Computed values

PdYAs2 (C2/m), neutral antisite yttrium on the palladium sublattice, 32-atom supercell, elemental reference states by HSE06 (remark: doubtful: it includes the strain energy of another functional's geometry) → formation energy -1.32 eV
ε-GaSe, substitutional gold impurity at the selenium site (site 2 of 2), site fraction 1/16 by rVV10 (remark: doubtful) → substitution energy 1.98 eV
InCu3(100) surface (I4/mmm), film 7.6 angstroms in thickness by HSE06 → calculated band gap 0.00 eV
In2Se2S3 (C2/m) by rev-vdW-DF2 → electron effective mass 0.21 m_e
W2V (I4/mmm) by r²SCAN+rVV10+SOC → density of states within about 0.2 eV of the Fermi level 0.445 states/eV per atom, mean Fermi velocity 6.529 10⁵ m/s
Bi2CeLi3 (P-3m1) by SCAN+rVV10 → magnetic moment 0.17 μB/atom
Ag2HfCl6, Pb substituting for Ag in a sheet, 1 in 8 by HISS → electron affinity 3.58 eV
GaTl2LiF6(11-20) surface (P-3m1), film 8.8 angstroms in thickness by r2SCAN → electron affinity 2.16 eV